DFT results

Crystal & Symmetry & System & Functional & Remark & Debye temperature from elastic constants [K] & experimental value \\
\hline
Al$_2$CdTe$_4$ & P$\bar{4}$2m, tetragonal & - & PBEsol & - & 189.4 & - \\
Co$_2$PtV$_3$ & P4/mmm, tetragonal & - & r2SCAN & doubtful & 441.9 & - \\
Os$_3$Pd$_4$ & C2/m, monoclinic & - & r2SCAN & - & 381.0 & - \\
As$_2$BGa$_3$PSb & P1, triclinic & - & PET-OMAD-S (machine-learned potential) & - & 360.7 & - \\
ordered SrMg$_{0.5}$Cd$_{1.5}$ & Cm, monoclinic & on the lattice of Sr2MgAl3 & PBEsol & - & 185.0 & - \\
GaIn$_4$PSb$_4$ & Imm2, orthorhombic & - & SevenNet-0 (machine-learned potential) & - & 164.1 & - \\
C$_2$TaZr$_2$ & C2/c, monoclinic & - & PBEsol & - & 516.9 & - \\
AsCdInS & R3m, rhombohedral & - & r2SCAN & - & 238.4 & - \\
CMo & P6$_3$/mmc, hexagonal & - & PBEsol & - & 782.3 & CMo (phase not stated): Debye temperature = 620 K \\
AlFeNi$_5$ & P4/mmm, tetragonal & - & PET-OMat-S (machine-learned potential) & not the ground state & 421.7 & - \\
CrNV$_2$Zn & P4/mmm, tetragonal & - & PBEsol & - & 468.9 & - \\
Al$_2$CoNbW$_2$ & Pmma, orthorhombic & - & PBEsol & - & 286.0 & - \\
HgZn6Se7 & R3m & - & PBEsol & - & 244.6 & - \\
Au$_5$Sn & P2/m, monoclinic & - & r2SCAN & - & 112.7 & - \\
MgCd2Sc6Pb3 & C2/m & - & PBEsol & - & 259.6 & - \\
Sc4GeSe3 & Cmmm & - & r2SCAN & - & 400.0 & - \\
Li$_3$O$_4$V & C2/m, monoclinic & - & PBEsol & - & 769.9 & - \\
H$_6$Mg$_2$Pb & P$\bar{3}$1m, trigonal & - & r2SCAN & - & 348.3 & - \\
BaPb$_2$SeTe$_2$ & Immm, orthorhombic & on the lattice of SrPb2Te2Se & r2SCAN & - & 172.9 & - \\
CuPtZn$_4$ & C2/m, monoclinic & - & r2SCAN & - & 258.7 & - \\
AgCdSbS4 & I-4 & - & r2SCAN & - & 172.2 & - \\
AlCuMgSe$_3$ & Cm, monoclinic & - & SG4 & - & 254.0 & - \\
Li2Ba7Sn2P12O40 & P-1 & - & PBEsol & - & 288.0 & - \\
Ba2UCrO6 & Fm-3m & - & PBEsol & - & 432.4 & - \\
D022 ZrAl3 & I4/mmm & - & optB88-vdW & - & 550.9 & - \\
CuInPd$_2$ & P4/mmm, tetragonal & - & PBEsol & - & 327.9 & - \\
Li2TlAsI6 & R-3 & - & PBEsol & - & 128.6 & - \\
La2InTe & R-3m & - & r2SCAN & - & 189.6 & - \\
AlMo & C2/m, monoclinic & - & HSE06 & - & 480.8 & - \\
F$_4$MnZn & P$\bar{1}$, triclinic & - & PBEsol & not the ground state & 361.7 & - \\
Sr2CdZnO2S2 & P3m1 & - & HSEsol & - & 316.5 & - \\
Mg$_2$Pd$_3$Pt$_9$Sc$_2$ & Cm, monoclinic & Cm order with 42% unlike pairs & PET-OMAD-S (machine-learned potential) & - & 309.7 & - \\